crystal	space group	method	remark	result
Cu5O2(AsO4)2	P-1	r2SCAN+U	with a line 82% as strong at 819 cm⁻¹	position of the strongest IR band 746 cm-1
Cu2CoSiO5	C2/m	r2SCAN+U	with a line 91% as strong at 882 cm⁻¹	position of the strongest IR band 934 cm-1
Ni2V4O9	Cc	r2SCAN+U	with a line 96% as strong at 458 cm⁻¹	position of the strongest IR band 513 cm-1
AgInGeS4	I-4	r2SCAN+rVV10	with a line 93% as strong at 305 cm⁻¹	position of the strongest IR band 373 cm-1
AgInGeSe4	I-4	r2SCAN+rVV10	with a line 83% as strong at 209 cm⁻¹	position of the strongest IR band 264 cm-1
Sb4S3	Pnma	r2SCAN+D4	with a line 95% as strong at 334 cm⁻¹	position of the strongest IR band 283 cm-1
MnFe2Cl8	C2/m	r2SCAN+U+rVV10	-	position of the strongest IR band 174 cm-1; maximum IR mode intensity 713 km/mol per formula unit; total IR intensity per unit volume 10.20 km/mol per Å³; IR intensity ratio I_max/ΣI 28 %; maximum zone-center phonon frequency without the nonanalytic correction 312 cm-1
Cu2VO3(AsO4)	Cm	r2SCAN+U	with a line 92% as strong at 908 cm⁻¹	position of the strongest IR band 771 cm-1